DFT results

As1 Bi1 K2 S6 Sn1 (space group P3, No. 143); LDA; conduction-band effective mass: 0.65 m0
Se5 Ta1 V1 (space group Pm, No. 6); PBE+D3(BJ) (remark: doubtful: the gap is so narrow that the bands may be inverted); conduction-band effective mass: 1.41 m0
La1 Li1 O7 V2 (space group I-4m2, No. 119), uniaxial strain ∥ [110]: +3%; GGA-PBEsol (remark: doubtful: the gap is so narrow that the bands may be inverted); conduction-band effective mass: 0.36 m0
O6 Pt1 Sr2 Te1 (space group I4/m, No. 87); PW91+U (remark: doubtful: the gap is so narrow that the bands may be inverted); conduction-band effective mass: 0.25 m0
O6 Pb1 Sr2 Ti1 (space group P4/mmm, No. 123); GGA-PBEsol; conduction-band effective mass: 0.31 m0
Ga5 In3 N8 (space group Pm, No. 6); GGA-PBEsol; conduction-band effective mass: 0.10 m0
WSeTe (space group P-6m2), +1.5% biaxial strain in the (0001) plane, other dimensions held; r2SCAN+D3(BJ); conduction-band effective mass: 0.42 m0
As1 Ca2 Na2 Sb1 (space group P4mm, No. 99); GGA-PBE (remark: doubtful); conduction-band effective mass: 0.48 m0